{"compound": "adsorbed SiHBr3 on Si-terminated TaSi2(10-12)", "method": "detailed balance with unit sticking on rev-vdW-DF2", "remark": "this method missed its lab check on binding energies", "log10 of the thermal desorption rate constant k_des in s⁻¹ at 200 °C": 12.1, "log10 of the thermal desorption rate constant k_des in s⁻¹ at 300 °C": 12.9, "log10 of the thermal desorption rate constant k_des in s⁻¹ at 400 °C": 13.3}
{"compound": "gaseous VOCl3", "system": "name: trichlorooxovanadium", "method": "binary-encounter-Bethe (BEB) theory on Hartree-Fock orbitals with an ωB97M-V threshold", "remark": "not checked against measurements; Hartree-Fock's electronic state may differ from DFT's", "maximum total EI cross section [Å²]": 12.4, "incident electron energy at maximum ionization cross section [eV]": 80}
{"compound": "OH-terminated α-cristobalite SiO2(101) bearing 4.9 single Si–OH groups per square nanometer", "system": "C atom (in C3H10N, which has no bond to the surface; bonded to 3 H and N) of reacted HNEtMe (turned into C3H10N (with H from the slab, with no bond to the surface)), θ = 0.61 nm⁻²", "method": "PBEsol ΔSCF on r²SCAN+rVV10 geometries", "remark": "its lab check passed, but had no case like this; other products may be lower", "binding energy Eb of the carbon 1s level with respect to the vacuum level of the surface without adsorbates (calibrated to one measured line) [eV]": 292.38}
{"compound": "a-In-Zn-O (cation ratio In:Zn = 1:1)", "system": "In atom (neighbours O at 2.05, 2.07, 2.09 and 2.13 Å; nearest metal In at 3.11 Å; 2.18 Å from the defect) at an O vacancy (charge +1; the missing O was bonded to 3 In; nearest metals In at 2.2 Å, In at 2.2 Å, In at 2.4 Å, Zn at 3.2 Å and Zn at 3.4 Å)", "method": "r²SCAN", "remark": "a learned potential made the glass; it may ionize in a larger cell; this form is never the stable one in HSE06", "local s spin magnetization inside the PAW sphere [electrons]": 0.038, "p spin population ρp inside the atom's PAW sphere [electrons]": 0.030, "spin-up minus spin-down d occupation in the atom's PAW sphere [electrons]": 0.012}
{"compound": "a regular O atom near the interface of amorphous SiO2 on β-Ga2O3(-201)", "system": "5.8 Å into the amorphous SiO2 from interface 2, total charge +1, reaction: among the atoms of O-H, a step that breaks O-H and forms O-H", "method": "HISS + transition-state theory with a kT/h prefactor", "remark": "one path at one site in one model; a more direct path may be much lower; not checked against measurements", "log10 of the ZPE-corrected forward rate constant in s⁻¹ at 125 °C": -7.3, "log10 of the ZPE-corrected forward rate constant in s⁻¹ at 400 °C": 1.2, "log10 of the reverse-reaction rate per second with zero-point vibrational energy correction, 125 °C": -3.3, "log10 of the reverse-reaction rate per second with zero-point vibrational energy correction, 400 °C": 3.5}
{"compound": "gaseous XeF2⁻", "system": "doublet, anion of: xenon difluoride", "method": "ωB97X-D3(BJ)", "zero point energy (ZPE) [eV]": 0.042}
{"compound": "adsorbed GeH4 on Si(111):H with every surface Si site bearing one H", "system": "associative (non-dissociative) adsorption at 0.87 nm⁻²", "method": "r²SCAN+rVV10", "smallest interatomic distance between non-bonded adsorbate Ge and surface H atoms [Å]": 3.03, "largest Δd(Ge-H) on adsorption [Å]": 0.002}
{"compound": "t-phase (P42/nmc) HfO2 with La and Ti dopants on 12.5% and 6.25% of the cation sites and compensating vacancies on 3.12% of the O sublattice", "system": "stress-free, Hf26La4Ti2O62 SQS supercell, one configuration", "method": "r²SCAN", "remark": "the same calculation in r2SCAN+rVV10 missed its lab check; the tetragonal cell is distorted, and is tetragonal only on average", "direction-averaged clamped-strain static permittivity": 28.1, "lowest principal clamped static permittivity ε^S": 24.2, "intermediate principal component of the static permittivity tensor (clamped)": 28.1, "largest principal static relative permittivity ε^S": 32.0}
{"compound": "carbon-bridged OSG (SiCOH) with bridging CH2:O = 1:3 (model Si32C16O48H32)", "system": "one triplet O2 molecule, at the diffusion bottleneck of one model cell, within a ring of 7 silicon, 1 carbon and 6 oxygen atoms, centred 2.02 Å from the nearest atom of the undistorted glass, with a closest contact of 2.19 Å between O and H", "method": "r²SCAN+rVV10", "remark": "not checked against measurements; the glass is a bond-switching model; the search can miss sites where the gas takes an electron or reacts", "activation energy of permeability (peak of the lowest-barrier path across the glass, gas-phase reference) [eV]": 0.78, "percolation barrier for diffusion through the glass, measured from the deepest site [eV]": 1.07, "zero-point vibrational energy correction to the permeation barrier height [eV]": 0.05}
{"compound": "cubic Ir (iridium)", "space_group": "Fm-3m", "system": "B interstitial defect (B_i), most favorable position, B 6-fold coordinated by Ir", "method": "r²SCAN", "q_Bader(B) [e]": 0.38, "volume of the B atom's Bader basin [Å³]": 4.6}
{"compound": "the reaction cyclo[C(C(CH2)2)CH(O)CHC(C)CHCH]* → cyclo[C(C(CH)(CH2))CH(O)CHC(C)CHCH]* + H* on Ru(0001)", "method": "RPBE//rev-vdW-DF2", "activation energy (Ea) relative to the adsorbed reactant state [eV]": 1.00}
{"compound": "β-silicon nitride", "system": "pair made of an O interstitial defect and a H interstitial defect (O_i–H_i), charge +1, C1 symmetry, local vibrational mode: the highest of 2, mainly a stretch of O-H", "method": "r²SCAN", "harmonic wavenumber [cm^-1]": 3476, "harmonic frequency with the defect's H replaced by D [cm^-1]": 2531, "harmonic wavenumber after ¹⁶O → ¹⁸O isotopic substitution of the defect's oxygen [cm^-1]": 3465}
{"compound": "amorphous Ta2O5 with 4.7 OH/nm²", "system": "reaction [C4H9O3P]H* + Ru(EtCp)2 → [C4H9O3P]Ru(EtCp)* + EtCpH (Ru(EtCp)2 = bis(ethylcyclopentadienyl)ruthenium) at a full inhibitor layer of butylphosphonic acid (bound by BuPO3H2 + OH* → PC4H10O3* + H2O; 4.7 per nm²), less one molecule per cell,, slab cell with a surface area of 1.27 nm²", "method": "r²SCAN+rVV10", "remark": "not checked against measurements; from a constrained structure, not a true saddle; one patch of a glass that a learned potential made; the reference layer relaxed to a lower form; the slab has a lower form", "ΔE‡ relative to the separated reactants [eV]": 0.35, "activation barrier from the adsorbed state [eV]": 1.10}
{"compound": "interstitial O in amorphous In-Ga-Zn oxide (In:Ga:Zn = 3:2:1)", "system": "at a site where it rests at charge 0 as a peroxide ion, with O bonded to In at 2.14 Å, In at 2.14 Å, and O bonded to Zn at 1.96 Å, In at 2.24 Å, Zn at 2.30 Å, Fermi level at the conduction band minimum, against ½O2", "method": "HSE06", "remark": "a learned potential made the glass; not checked against measurements, and a related check on crystals missed; a single hole may be bound too weakly; one site in one model", "defect formation energy, q = -1 [eV]": 0.22}
{"compound": "Sn-substituted perovskite BaTiO3 (2 Sn on Ti sites per 8 formula units)", "system": "stress-free monoclinic Cm structure, one SQS configuration", "method": "DD-PBE0 on r²SCAN+rVV10 geometries", "remark": "not checked against measurements", "theoretical electronic band gap [eV]": 4.22}
{"compound": "amorphous Al2O3 with 7.2 OH/nm²", "system": "reaction [C2H5O]* + MoO2Cl2 → Cl* + [C2H5O]MoO2Cl at a full inhibitor layer of ethanol (bound by EtOH + OH* → C2H5O* + H2O; 5.4 per nm²), less one molecule per cell,, 10 Pa gas pressure, 1.11 nm² cell", "method": "transition-state theory on rev-vdW-DF2//r²SCAN+rVV10", "remark": "not checked against measurements; one patch of a glass that a learned potential made; the slab has a lower form; with estimated vibrations", "Arrhenius activation energy referenced to the adsorbed state at 400 °C [eV]": 0.53, "decadic logarithm of the rate coefficient in s⁻¹ for reaction out of the adsorbed state at 400 °C": 9.5, "log kb (base 10, backward reaction, s⁻¹) at 400 °C": 10.4, "log10 of the reaction probability per surface collision at 400 °C": -2.8}
{"compound": "non-polar orthorhombic HfO2 (space group Pbcn) doped with 9.38 cat.% Co and charge-balanced by oxygen vacancies on 4.69% of oxygen sites", "system": "stress-free, Hf29Co3O61 SQS supercell, one configuration", "method": "r²SCAN+rVV10", "remark": "not checked against measurements", "shortest cell edge in the pseudocubic setting [Å]": 4.906, "middle pseudocubic lattice parameter [Å]": 5.201, "max(apc, bpc, cpc) [Å]": 5.674}
{"compound": "H–I pair (neutral atoms, isolated)", "system": "lowest-lying state found, classical elastic scattering, repulsive part of the interaction, vs. relative kinetic energy", "method": "scalar-relativistic Hartree-Fock", "remark": "not checked against measurements", "MTCS at 100 eV [Å²]": 1.24, "MTCS at 300 eV [Å²]": 0.572, "MTCS at 1000 eV [Å²]": 0.211, "MTCS at 3000 eV [Å²]": 0.0682}
{"compound": "180°-twisted SnSe2 bilayer shifted halfway from AbC AcB to AbC BaC stacking", "system": "with -2% biaxial strain applied, stacking notation starts at the bottom, capitals mark anions", "method": "optB86b-vdW", "remark": "not checked against measurements; sensitive to the choice of valence shells", "energy referenced to the AbC AcB stacking order [meV per unit cell]": 21.08, "distance from the top atomic plane of the lower layer to the bottom atomic plane of the upper layer [Å]": 3.128}
{"compound": "wurtzite GaN with Zn on 8.33% of the cation sites and Si on 8.33% of the cation sites", "system": "(0001) film at 0% biaxial strain, one quasi-random Ga40Zn4Si4N48 cell", "method": "r²SCAN", "remark": "not checked against measurements", "static dielectric constant perpendicular to c at fixed strain": 9.87, "static dielectric constant parallel to c at constant strain, ε∥^S": 10.99}
{"compound": "zinc-blende boron nitride", "system": "Ni interstitial defect (Ni_i), uncharged", "method": "HSE06 (partly with r²SCAN force constants) + T-matrix", "remark": "not checked against measurements", "resonance frequency for phonon scattering [THz]": 3.3}
{"compound": "gas-phase reaction Al(CH3)BrCl → AlBr + CH3Cl", "method": "rev-vdW-DF2//PBE0-D3(BJ)", "remark": "the same calculation in ωB97M-V missed its lab check on main-group barriers", "ΔH‡ at 298 K for one step [kJ/mol]": 372.2}
{"compound": "monoclinic gallium oxide", "system": "substitutional Er on the Ga site (ErGa), neutral defect on the octahedrally coordinated Ga site, orientation-averaged", "method": "HSE06 (partly with r²SCAN force constants) + T-matrix and Boltzmann transport", "remark": "the same calculation in r2SCAN missed its lab check", "critical defect concentration for a 10% drop in κL at room temperature [cm⁻³]": 2.8e+19, "critical defect concentration for a 50% drop in κL at room temperature [cm⁻³]": 7.3e+20}
{"compound": "O in place of N at the 180° domain wall on (21-30) in wurtzite AlN", "system": "an IDB* with a kink every 2½ cells, whose step moves those kinks, at +2% biaxial strain across the polar axis, charge +1, one defect per 82 Å² of wall", "method": "PBEsol on r²SCAN+rVV10 geometries", "remark": "not checked against measurements", "energy barrier for moving the defect-free domain wall over the same wall area [eV]": 0.752}
{"compound": "gas-phase DEA reaction AsF4 + e⁻ → AsF3⁻ + F", "method": "CCSD(T)//ωB97X-D3(BJ)", "remark": "not checked against measurements", "thermochemical onset at 0 K [eV]": 0.94}
{"compound": "non-crystalline InGaZnO4 formed by cooling at 3 kelvin per picosecond", "system": "O atom (bonded to 1 Ga and 2 Zn; 3.22 Å from the defect) at an O vacancy (charge +2; the missing O was bonded to 1 In and 2 Ga; nearest metals Ga at 2.2 Å, In at 2.5 Å, Ga at 2.7 Å, Ga at 3.2 Å and In at 3.7 Å)", "method": "LAK on r²SCAN geometries", "remark": "such values missed their lab check; a learned potential made the glass; includes a lasting rearrangement of the glass", "electric quadrupole coupling constant C_Q of the O-17 nucleus [MHz]": 3.18}
{"compound": "reaction Mo((CH3)3CN)2Cl2* → Mo((CH3)3CN)2Cl* + Cl* on Mo(110)", "method": "harmonic transition-state theory on rev-vdW-DF2", "remark": "this method missed its lab check on barriers; it probably has a faster way to split; an earlier saddle may be higher", "decadic logarithm of the forward rate coefficient in s⁻¹ at 200 °C": 11.2, "decadic logarithm of the forward rate coefficient in s⁻¹ at 300 °C": 11.3, "decadic logarithm of the forward rate coefficient in s⁻¹ at 400 °C": 11.4, "log10 of the reverse rate coefficient in s⁻¹ per surface site at 300 °C, for unit coverages of the reacting species": 9.7, "log10 of the reactive sticking coefficient at 300 °C": 0.0}
{"compound": "gaseous Fe(CO)3⁺", "system": "cation of: tricarbonyliron", "method": "ωB97M-V//ωB97X-D3(BJ)", "ground-state spin multiplicity (2S + 1)": 4}
{"compound": "Ag_2 cluster on the clean m-HfO2(-111) surface", "system": "most stable configuration found, no reaction with the surface", "method": "rev-vdW-DF2", "remark": "the same calculation in r2SCAN+rVV10 missed its lab check", "Eb = [n E_adatom/slab − E_cluster/slab − (n − 1) E_slab]/n [eV]": 0.90, "energy cost of splitting off one atom as an isolated adatom [eV]": 1.79, "formation energy per metal atom (reference: bulk metal) [eV]": 1.18, "E_bind per atom, free-atom reference (positive = stable) [eV]": 1.59}
{"compound": "amorphous In-Ga oxide (In:Ga = 1:2)", "system": "O atom (bonded to 1 In and 2 Ga; to 2 In and 2 Ga without the defect; 1.80 Å from the defect) at an O vacancy (charge +2; the missing O was bonded to 1 In and 2 Ga; nearest metals Ga at 2.1 Å, In at 2.1 Å, Ga at 2.2 Å, Ga at 2.6 Å and Ga at 3.4 Å)", "method": "HSE06 on r²SCAN geometries", "remark": "such values missed their lab check; a learned potential made the glass; includes a lasting rearrangement of the glass", "electric quadrupole coupling constant C_Q of the O-17 nucleus [MHz]": 4.63}
{"compound": "sphalerite-structure GaN:(Be,Sn) with 16.7 at.% Be and 16.7 at.% Sn relative to all cations", "system": "stress-free, Ga32Be8Sn8N48 SQS supercell, one configuration", "method": "HSE06 on r²SCAN+rVV10 geometries", "remark": "not checked against measurements", "valence band top measured from that of the wurtzite phase, using anion alignment [eV]": -0.25, "CBM relative to wurtzite CBM (aligned at the anions) [eV]": -0.02}
{"compound": "the gas-phase reaction GeH3(SiH3) → GeH2 + SiH4", "method": "transition-state theory on ωB97M(2)//PBE0-D3(BJ)", "remark": "not checked against measurements; the saddle lies below the separated products", "lg(k∞/s⁻¹) at T = 200 °C": -4.0, "lg(k∞/s⁻¹) at T = 300 °C": -0.9, "lg(k∞/s⁻¹) at T = 400 °C": 1.3}